DFT results

Formula  Space group  Theory  Remark  ΔE_mix vs. Fdd2 GeSe2 and Fdd2 GeS2 [meV/atom]
triclinic Ge6Se7S5  #1  hybrid DFT (HSE06)  doubtful: it includes the strain energy of another functional's geometry  5.229